| compound | space group | system | method | remark | result |
|---|---|---|---|---|---|
| aqueous cleavage of the Si-F bond of Si(OSiH3)3-F (a cluster model of fluorinated SiO2) by OH⁻ | - | 1 M etchant, 3 more waters treated explicitly, associative channel | ωB97M-V/SMD//B3LYP-D4 | this method missed its lab check; the change with temperature is unreliable; rough, as its top isn't a saddle | overall free-energy barrier ΔG‡ (80 °C, largest climb from the reactants or any earlier minimum) 54.2 kJ mol⁻¹; log10 of the per-bond transition state theory rate in s⁻¹ at 80 °C in 1 M etchant 4.8 |
| the gas-phase dissociative electron attachment e⁻ + Et2O → OEt⁻ + C2H5 | - | parent molecule: diethyl ether | CCSD(T)//ωB97X-D3(BJ) | not checked against measurements | thermochemical threshold at 0 K 1.96 eV |
| Sn4Sr | Cmcm | geometry optimized at the r²SCAN level, axis convention a < c < b | r²SCAN | - | average Fermi velocity 8.87 ×10⁵ m/s |
| Al | Fm-3m | W on Al's site | RPBE | the same calculation in PBEsol missed its lab check | defect relaxation volume -5.4 Å³; formation energy sensitivity to equibiaxial tensile strain in the (111) plane, ∂E_form/∂ε 27 meV/%; ∂E_form/∂ε for [100] uniaxial loading with free lateral relaxation, tensile strain positive 7 meV/% |
| otherwise Cl-covered Ge(001)-2×1 | - | reaction AsH3(g) → AsH2* + H* (dissociative adsorption) at the two atoms of one dimer (bare Ge and bare Ge), 2.56 nm² cell | r2SCAN+rVV10 | - | ZPE contribution to the surface reaction barrier Ea, referenced to the adsorbed reactant -0.10 eV; ZPE(TS) − ZPE(separated reactants) -0.02 eV; zero-point vibrational energy (ZPVE) correction to the adsorption energy of the reactant before it reacts 0.08 eV; ZPE correction to the reaction energy, separated reactants → product 0.05 eV |
| hcp Ru | P63/mmc | Mn migration by the vacancy mechanism, path: the lowest for long-range travel, on Ru's site, paired with a vacancy of Ru | r²SCAN | - | diffusion barrier 2.21 eV |
| Si atom adsorbed on Si–Zr-terminated C49-ZrSi2(001) | - | unreconstructed | RPBE | the same calculation in r2SCAN missed its lab check on pure metals' adatoms; a lower path may exist; this ideal face wouldn't be stable in equilibrium | activation energy for migration across [100] 1.77 eV; ΔE_mig (⊥ [100], relative to lowest metastable state on path) 1.45 eV |
| the gas-phase dissociation MoCl3(OEt) → MoCl2(OEt) + Cl | - | - | B2GP-PLYP-D3(BJ)//ωB97X-D3(BJ) | not checked against measurements | bond dissociation energy D_0 3.47 eV |
| OH-terminated α-cristobalite SiO2(101) bearing 4.9 single Si–OH groups per square nanometer | - | surface Si atom (bonded to 3 O, and to Si of the adsorbate; 1.7 Å below the adsorbate-free surface's top heavy atom) beside reacted SiF2 (turned into F2HOSi (with OH from the slab, on Si)), surface concentration Γ = 0.61 nm⁻² | r2SCAN ΔSCF on r2SCAN+rVV10 geometries | its lab check passed, but had no case like this; other products may be lower | BE(Si 2p3/2) relative to E_vac of the surface prior to adsorption (single-line experimental calibration) 108.06 eV; ΔEB(Si 2p3/2) relative to the substrate line -0.58 eV; Si 2p3/2 initial-state shift vs. the substrate line -0.25 eV; screening component of the substrate-referenced silicon 2p3/2 binding-energy shift -0.33 eV |
| wurtzite AlN alloyed with B at 8.33% of cation sites, with B filling contiguous (0001) planes in turn | - | σ = 0, Al44B4N48 supercell | LDA | the same calculation in r2SCAN+rVV10 missed its lab check | ε∞ (E ⊥ c) 4.55; εzz^∞ (z ∥ c) 4.73 |
| clean, flat (001) facet of P21/m-structured AuAl with Al termination | - | cut with its top layer 1.02 Å above the next (Au) layer, primitive surface cell, cell with β = 92° | PBEsol + SOC + Boltzmann transport | the same calculation in r2SCAN missed its lab check on pure metals | non-specularity 1 − p of electron scattering (0 if specular) 0.744; surface-scattering contribution to the resistivity–thickness product per surface, thick-film limit, averaged over current directions 21.59 μΩ cm nm; resistivity size-effect coefficient per surface, Δρ × t, thick-film limit, transport along [010] 14.96 μΩ cm nm; resistivity size-effect coefficient per surface, Δρ × t, thick-film limit, transport along [100] 28.26 μΩ cm nm; pre-relaxation diffuseness 1 - p of electron scattering (0 if perfectly specular) 0.731; (ρ_film − ρ0)·t/2 for a thick film with two identical, totally diffuse surfaces 29.02 μΩ cm nm |
| NiSi2(110)/wz-AlN(0001)/NiSi2(110) stack in short circuit | - | monodomain film of 8 cation layers, NiSi2 in the fluorite structure strained to match it, abrupt interfaces | r2SCAN+rVV10 | the same calculation in HSE06 missed its lab check; an electrode reconstructed | φBn at the interface where P points from the electrode into the film 1.85 eV; conduction-band offset from the electrode Fermi level (P toward the interface) 2.53 eV; φBp at the interface where P points from the electrode into the film 3.09 eV; hole injection barrier at the electrode to which the polarization points 2.41 eV |